Computed values

Q: What does r2SCAN+rVV10 give for K2Pb2Se3 (space group I213)?
A: The ρ_calc is 5.77 g/cm³, the energy above the lowest-energy combination of other phases is 16 meV per atom and the cohesive energy per atom is 3.24 eV per atom.

Q: What does r²SCAN give for MoSiO5 (space group P4/n)?
A: The ρ_calc is 3.96 g/cm³, the energy above the lowest-energy combination of other phases is 38 meV per atom and the cohesive energy per atom is 5.94 eV per atom.

Q: What does r²SCAN give for Li4SmMg4Cd (space group P4/m)?
A: The ρ_calc is 2.95 g/cm³ and the DOS at the Fermi level is 0.557 per eV per atom.

Task: estimate the r2SCAN+U+rVV10 result for Mn4AsBr5 (space group C2).
Answer: ρ_calc 4.51 g/cm³ and energy above the lowest-energy combination of other phases 59 meV per atom

Q: What does r2SCAN+U give for Rb2MoBr4 (space group P4/mmm)?
A: The ρ_calc is 3.56 g/cm³ and the energy above the lowest-energy combination of other phases is 53 meV per atom.

Task: estimate the r²SCAN result for Na2RuTeO6 (space group R3).
Answer: ρ_calc 4.88 g/cm³, energy above the lowest-energy combination of other phases -10 meV per atom and cohesive energy per atom 4.24 eV per atom

Task: estimate the r2SCAN+rVV10 result for NaCaBi (space group F-43m).
Answer: ρ_calc 4.40 g/cm³, energy above the lowest-energy combination of other phases 27 meV per atom and cohesive energy per atom 2.78 eV per atom

Q: What does PBE give for GdOsB2 (space group Pnma)?
A: The ρ_calc is 12.07 g/cm³, the cohesive energy per atom is 6.67 eV per atom and the DOS at the Fermi level is 0.50 per eV per atom.

Task: estimate the r²SCAN result for Li2H2SeS (space group Pmc21).
Answer: ρ_calc 2.06 g/cm³, energy above the lowest-energy combination of other phases 2 meV per atom and cohesive energy per atom 3.02 eV per atom

Task: estimate the r²SCAN result for YRhGe (space group Pnma).
Answer: ρ_calc 7.83 g/cm³, cohesive energy per atom 5.53 eV per atom and DOS at the Fermi level 0.398 per eV per atom

Q: What does r2SCAN+rVV10 give for Ag2SbAsS4 (space group P1)?
A: The ρ_calc is 5.18 g/cm³ and the cohesive energy per atom is 3.27 eV per atom.

Task: estimate the r2SCAN+rVV10 result for Ta5C3Sb (space group P-3m1) (no spin).
Answer: ρ_calc 13.41 g/cm³, cohesive energy per atom 8.12 eV per atom and DOS at the Fermi level 0.292 per eV per atom

Task: estimate the PBE result for BaLa3O4N (space group Cmc21).
Answer: ρ_calc 6.18 g/cm³ and cohesive energy per atom 6.29 eV per atom

Q: What does PBE give for ZrNI (space group P-1)?
A: The ρ_calc is 4.62 g/cm³, the energy above the lowest-energy combination of other phases is -135 meV per atom and the cohesive energy per atom is 5.69 eV per atom.
As measured, ZrNI (FeOCl type, Pmmn) has a density of 5.31 g/cm³ (X-ray density, X-ray powder diffraction).

Task: estimate the r²SCAN result for BaTcO3 (space group Pm-3m).
Answer: ρ_calc 7.17 g/cm³ and cohesive energy per atom 5.78 eV per atom

Task: estimate the r²SCAN result for SrBiSb (space group P21/m).
Answer: ρ_calc 6.91 g/cm³, energy above the lowest-energy combination of other phases 16 meV per atom, cohesive energy per atom 2.96 eV per atom and DOS at the Fermi level 0.144 per eV per atom

Task: estimate the r²SCAN result for Ta3Ni3BeB2 (space group P-62m).
Answer: ρ_calc 12.39 g/cm³, cohesive energy per atom 6.55 eV per atom and DOS at the Fermi level 0.555 per eV per atom

Task: estimate the r²SCAN result for Na2TlLuO4 (space group P2/m).
Answer: ρ_calc 7.66 g/cm³, energy above the lowest-energy combination of other phases 21 meV per atom and cohesive energy per atom 4.61 eV per atom

Q: What does r²SCAN give for CeNiSi (space group I41md)?
A: The ρ_calc is 6.65 g/cm³, the energy above the lowest-energy combination of other phases is 3 meV per atom, the cohesive energy per atom is 5.17 eV per atom and the DOS at the Fermi level is 1.29 per eV per atom.

Task: estimate the r2SCAN+rVV10 result for VBr2 (space group P312).
Answer: ρ_calc 4.79 g/cm³, energy above the lowest-energy combination of other phases 58 meV per atom and cohesive energy per atom 3.86 eV per atom
As measured, VBr2 (P-3m1) has a cohesive energy of 3.81 eV per atom (heats of formation). As measured, VBr2 (hexagonal, P-3m1) has a density of 4.58 g/cm³.

Task: estimate the r²SCAN result for LaPdGe3 (space group I4mm).
Answer: ρ_calc 7.58 g/cm³, cohesive energy per atom 4.64 eV per atom and DOS at the Fermi level 0.232 per eV per atom

Q: What does r²SCAN give for Cr4GeS8 (space group F-43m)?
A: The ρ_calc is 3.71 g/cm³, the energy above the lowest-energy combination of other phases is 19 meV per atom and the cohesive energy per atom is 4.07 eV per atom.

Q: What does r²SCAN give for Lu4Cd3O9 (space group C2/m)?
A: The ρ_calc is 9.27 g/cm³, the energy above the lowest-energy combination of other phases is 93 meV per atom and the cohesive energy per atom is 5.67 eV per atom.

Q: What does r2SCAN+U give for VIBr (space group I41md)?
A: The ρ_calc is 4.71 g/cm³.

Task: estimate the r2SCAN+D4 result for Au4SeS (space group P-43m).
Answer: ρ_calc 9.55 g/cm³ and energy above the lowest-energy combination of other phases 65 meV per atom

Q: What does r2SCAN+U give for NaCo3O4 (space group I-42m)?
A: The ρ_calc is 4.43 g/cm³ and the energy above the lowest-energy combination of other phases is 87 meV per atom.

Task: estimate the r²SCAN result for AgMn3CrSe5 (space group P3m1).
Answer: ρ_calc 5.11 g/cm³, energy above the lowest-energy combination of other phases 58 meV per atom and cohesive energy per atom 3.62 eV per atom

Task: estimate the PBEsol result for RaBa2Mn2O8 (space group R-3m).
Answer: ρ_calc 6.13 g/cm³

Q: What does r²SCAN give for BaTeF8 (space group I-4)?
A: The ρ_calc is 4.06 g/cm³, the energy above the lowest-energy combination of other phases is 124 meV per atom and the cohesive energy per atom is 3.79 eV per atom.

Q: What does r²SCAN give for Tl2ReF6 (space group P-3m1)?
A: The ρ_calc is 7.87 g/cm³ and the cohesive energy per atom is 4.13 eV per atom.

Q: What does r²SCAN give for A15 Ti3Pd?
A: The ρ_calc is 6.43 g/cm³, the energy above the lowest-energy combination of other phases is -3 meV per atom, the cohesive energy per atom is 4.88 eV per atom and the DOS at the Fermi level is 0.86 per eV per atom.

Task: estimate the r2SCAN+D4 result for half-Heusler HfRhBi.
Answer: ρ_calc 12.64 g/cm³ and energy above the lowest-energy combination of other phases -114 meV per atom